crystal & space group & case & method & surface energy γ [J/m²] \\
\hline
La4Sn & I4/m & (310)-oriented surface & r2SCAN+rVV10 & 0.92 \\
RhIn2 & Fddd & (011) surface & DFT (r2SCAN) & 0.86 \\
HgSnCl6 & P312 & (21-30)-oriented surface & r2SCAN+rVV10 & 0.27 \\
SrPtBe & P2_13 & (100)-oriented surface & r2SCAN+rVV10 & 1.04 \\
ScZr3 & I4/mmm & (001)-oriented surface & DFT (PBE) & 1.36 \\
Be2ThN2 & P-3m1 & (01-11)-oriented surface & DFT (r2SCAN) & 1.02 \\
RbSiHSe & C2/m & (001)-oriented surface & r2SCAN+rVV10 & 0.34 \\
La2Pd2Cd & P4/mbm & (211)-oriented surface & DFT (r2SCAN) & 0.95 \\
Lu5Ir2 & C2/c & (11-1)-oriented surface & DFT (r2SCAN) & 1.31 \\
NaAuGe & Imm2 & (011) surface & DFT (PBE) & 0.42 \\
CuS & P6_3mc & (20-21)-oriented surface & DFT (r2SCAN) & 0.57 \\
LaCu2Ge2 & I4/mmm & (103)-oriented surface & r2SCAN+rVV10 & 1.23 \\